Calculated properties

| crystal | space group | method | modulus of rigidity [GPa] | elastic modulus (E) [GPa] | lab value |
|---|---|---|---|---|---|
| orthorhombic ZnSnN2 | Pna21 | r²SCAN | 70 | 183 | - |
| Nd2ScSi2 | P4/mbm | r²SCAN | 56 | 136 | - |
| AgIn(SeO4)2 | C2/m | r²SCAN | 20 | 52 | - |
| Ni2Rh | Cmcm | r²SCAN | 107 | 276 | - |
| Ba2Zn3As2O2 | I4/mmm | r²SCAN | 43 | 108 | - |
| Tm2NbCo2 | Immm | r²SCAN | 39 | 104 | - |
| TaAlGe | Fdd2 | r²SCAN | 101 | 251 | - |
| Sc2FeC2 | C2/m | r²SCAN | 73 | 182 | - |
| MnNi5 | Cmmm | r²SCAN | 100 | 257 | - |
| CaSnF4 | P4/mmm | r²SCAN | 31 | 83 | - |
| Mn2Fe3Al3 | Immm | r²SCAN | 45 | 119 | - |
| Ca3SbI3 | I4132 | r2SCAN+rVV10 | 15 | 38 | - |
| La3Ni2B2N3 | I4/mmm | r²SCAN | 72 | 187 | - |
| Ti2TaC2 | C2/c | r²SCAN | 137 | 335 | - |
| Sc5Ti3N8 | R-3m | r²SCAN | 187 | 447 | - |
| Cd2Ge2AsP3 | C2 | r²SCAN | 37 | 94 | - |
| ZrGa | I41/amd | r²SCAN | 83 | 203 | - |
| GdPt2Si2 | P4/nmm | r²SCAN | 46 | 127 | - |
| YMg3Ga2 | Immm | r²SCAN | 36 | 89 | - |
| MgRu2Si | Cmcm | r²SCAN | 79 | 204 | - |
| Ba2MgGe2O7 | P-421m | r²SCAN | 37 | 96 | - |
| Zn2GaO2N | Cmc21 | r2SCAN+rVV10 | 59 | 158 | - |
| ilmenite-type CuVO3 | R-3 | r²SCAN | 38 | 106 | - |
| Hf2ZnN | Cmcm | r²SCAN | 108 | 265 | - |
| HfTiN2 | R-3m | r²SCAN | 178 | 439 | - |
| zinc silicate phase IV | - | r²SCAN | 45 | 121 | - |
| PrPd2As2 | I4/mmm | r²SCAN | 40 | 109 | - |
| tsumoite (bismuth monotelluride) | - | LDA | 25 | 64 | - |
| Li2MgGa | F-43m | r²SCAN | 27 | 65 | - |
| ScAlSi | Cmcm | r²SCAN | 73 | 177 | - |
| SrHfO3 | Pnma | r²SCAN | 97 | 243 | shear modulus = 87.9 GPa (orthorhombic perovskite, ceramic, 298 K, 91% dense, ultrasonic pulse-echo), Young's modulus = 194 GPa (perovskite) |
| YMnSi | Pnma | r²SCAN | 58 | 142 | - |